Calculated properties

According to r²SCAN, CuAl2-type NiTa2 [I4/mcm, no. 140] has a spin polarization of the current (negative for minority spin) of 0.00 %, a minimum directional plasma frequency of 3.66 eV, a free-carrier plasma frequency along the direction where it is highest of 4.40 eV, a resistivity scaling figure of merit ρ_0 × λ of 11.1 10⁻¹⁶ Ω m², a best-axis ρλ product of 9.1 10⁻¹⁶ Ω m² and a ρ × λ (worst-case axis) of 12.5 10⁻¹⁶ Ω m². At the r²SCAN level, the (101) surface of orthorhombic Co5FeMn6 [Immm, no. 71] shows a work function φ of 4.02 eV. At the r²SCAN level, the (210) surface of tetragonal InPd2Dy2 [P4/mbm, no. 127] shows a surface formation energy of 1.31 J/m². According to r²SCAN, tetragonal Ni4Fe5 [I4/mmm, no. 139] has a mean imaginary relative permittivity ε″ due to interband transitions in the 800–2500 nm range of 28.8, a spectrally averaged (700–1350 nm) volume-normalised absorption of a small nanosphere in water of 4.5 μm² per μm³ and a spectrally averaged (400–700 nm) volume-normalised absorption of a small nanosphere in water of 13.1 μm² per μm³.